First-principles data

a free-standing (100) slab of tetragonal (P42/nmc) HfO<sub>2</sub> with 8 cation layers (indexed on a 3.6 × 3.6 × 5.2 Å cell, with 5 H2O taken up on each face per 37 Å² cell) was studied in r2SCAN+rVV10 (remark: not checked against measurements; it may have no barrier to the lower form; only metastable), where its average cation Bader charge in cation layer 1 from the surface (averaged over both surfaces) equals 2.67 e, its average cation Bader charge in cation layer 2 from the surface (averaged over both surfaces) equals 2.68 e, its average cation Bader charge in cation layer 3 from the surface (averaged over both surfaces) equals 2.68 e and its average cation Bader charge in cation layer 4 from the surface (averaged over both surfaces) equals 2.68 e.

an unsupported 5-cation-layer ZrO<sub>2</sub> (210) slab cleaved from the antipolar Pbca phase (indexed on a 10.1 × 5.3 × 5.1 Å cell, bare) was studied in r2SCAN+rVV10 (remark: not checked against measurements), where its layer-averaged cation Bader charge (cation layer 1, numbered from the side with the higher vacuum level) equals 2.59 e, its layer-averaged cation Bader charge (cation layer 2, numbered from the side with the higher vacuum level) equals 2.66 e, its layer-averaged cation Bader charge (cation layer 3, numbered from the side with the higher vacuum level) equals 2.68 e, its layer-averaged cation Bader charge (cation layer 4, numbered from the side with the higher vacuum level) equals 2.66 e and its layer-averaged cation Bader charge (cation layer 5, numbered from the side with the higher vacuum level) equals 2.59 e.